{"formula": "a-Fe72Co18B10", "xc": "r²SCAN", "remark": "a learned potential made the glass", "cv (harmonic, 100 K) [J/g·K]": 0.237, "cv (harmonic, 150 K) [J/g·K]": 0.329, "cv (harmonic, 200 K) [J/g·K]": 0.380, "cv (harmonic, 250 K) [J/g·K]": 0.409, "cv (harmonic, 300 K) [J/g·K]": 0.428, "cv (harmonic, 400 K) [J/g·K]": 0.449}